Compound; Symmetry; System; Functional; Remark; Result
Ca-Rh-Pt compound Ca₆RhPt; P3̄1c; neutral Rh vacancy, 32-atom supercell; r²SCAN+SOC; -; density of states within about 0.4 eV of the Fermi level 0.594 states/eV per atom
Ag-Cu-Al compound AgCuAl₆; Fm3̄m; neutral Al-on-Cu antisite defect, 32-atom supercell; MS-PBEl; -; density of states within about 0.4 eV of the Fermi level 0.392 states/eV per atom
tin germanide SnGe₃; R3̄m; substitutional Si on the Sn site, 1 out of 8; LAK; -; density of states within about 0.4 eV of the Fermi level 0.052 states/eV per atom
Lu-Ag compound LuAg₄; C2/m; -; hybrid DFT (HSE06); -; density of states within about 0.4 eV of the Fermi level 0.255 states/eV per atom
La-Au-Ga compound La₂AuGa₇; P4̄m2; -; vdW-DF-C09; -; density of states within about 0.4 eV of the Fermi level 0.307 states/eV per atom
zirconium titanium nitride ZrTi₅N₆; P4/mmm; -; DFT (r2SCAN); -; density of states within about 0.4 eV of the Fermi level 0.400 states/eV per atom
Ni-Au-In compound Ni₄AuIn; F4̄3m; substitutional Zn on the Au site, 1 out of 4; DFT-PBEsol; "not the ground state; doubtful"; density of states within about 0.4 eV of the Fermi level 1.041 states/eV per atom
cobalt silicide Co₇Si; Fm3̄m; -; DFT-PBEsol; -; "density of states within about 0.4 eV of the Fermi level 1.376 states/eV per atom; spin polarisation near the Fermi level -39.65 %; largest spin moment on one atom 1.524 μB"